First-principles data

Q: What does r²SCAN give for Ru in fcc Cu (at the Σ3 (111)[1-10] coherent twin STGB) (solute coverage 1.51 atoms/nm²) (remark: this method missed its lab check; the solute's site lies off the boundary plane)?
A: The minimum segregation energy over all sites, relative to the most stable bulk Cu site (negative if bound) is 0.05 eV.